First-principles data

PBEsol predicts that hexagonal Ti$_4$C$_2$GeZn (P-6m2) has a room-temperature resistivity of 22.7 μΩ·cm. PBEsol gives Ti4RhPd (P4/mmm) a room-temperature resistivity of 22.9 μΩ·cm. PBEsol predicts that monoclinic Ba$_2$Ag$_3$In (Cm) has a room-temperature resistivity of 53.6 μΩ·cm. r2SCAN gives cubic YScAgIn (F-43m) a room-temperature resistivity of 50.5 μΩ·cm. PBEsol predicts that tetragonal Ta$_2$MoLi (P4/mmm) has a room-temperature resistivity of 21.9 μΩ·cm. PBEsol gives WC-type molybdenum phosphide (biaxial ε$_∥$ = +2%, (11-20) plane) a room-temperature resistivity of 11.5 μΩ·cm. PBEsol gives NiAs-type VP (P63/mmc) (started as NiAs type) a room-temperature resistivity of 30.6 μΩ·cm. PBEsol predicts that tetragonal WAgPtNi (I-4m2) has a room-temperature resistivity of 37.1 μΩ·cm. PBEsol gives orthorhombic Ag$_2$CuAl (Imm2) (constrained to the Ag$_2$CuIn lattice) a room-temperature resistivity of 9.2 μΩ·cm. PBEsol predicts that tetragonal La$_2$Sc$_2$Ge$_2$N (I4/mmm) has a room-temperature resistivity of 107.2 μΩ·cm. r2SCAN gives cubic Zr$_3$Ga (Pm-3n) (constrained to the Ti$_3$Ga lattice) a room-temperature resistivity of 47.1 μΩ·cm. PBEsol predicts that orthorhombic Ti$_3$NbN$_2$ (Imm2) has a room-temperature resistivity of 56.2 μΩ·cm. PBEsol gives trigonal V$_2$Ru (P-3m1) (constrained to the Ta$_2$Ru lattice) a room-temperature resistivity of 41.5 μΩ·cm. PBEsol gives Cu4Zn2Al (I4/mmm) a room-temperature resistivity of 6.5 μΩ·cm. r2SCAN gives Ni2AuSn (Cmcm) a room-temperature resistivity of 14.1 μΩ·cm. PBEsol gives tetragonal Ti$_3$Mo$_5$ (P-4m2) a room-temperature resistivity of 18.9 μΩ·cm. PBEsol predicts that cubic CaCdAl$_4$ (F-43m) (remark: doubtful: two programs disagree under PBEsol) has a room-temperature resistivity of 22.2 μΩ·cm. r2SCAN gives hexagonal AuZn$_3$ (P6$_3$/mmc) a room-temperature resistivity of 6.1 μΩ·cm. r2SCAN predicts that rhombohedral ZrTiNSe (R3m) (constrained to the ZrTiCSe lattice) has a room-temperature resistivity of 46.0 μΩ·cm. r2SCAN predicts that orthorhombic Ti$_2$PtAl$_3$ (Cmmm) has a room-temperature resistivity of 25.3 μΩ·cm. r2SCAN gives tetragonal MgIr$_2$In (P4/mmm) a room-temperature resistivity of 3.3 μΩ·cm. PBEsol gives orthorhombic WMoSi (Pmmn) a room-temperature resistivity of 25.5 μΩ·cm. r2SCAN predicts that tetragonal Zr$_2$PdNi$_3$In$_2$ (P-4m2) has a room-temperature resistivity of 68.3 μΩ·cm. PBEsol predicts that VMo3N4 (P-3m1) has a room-temperature resistivity of 21.3 μΩ·cm.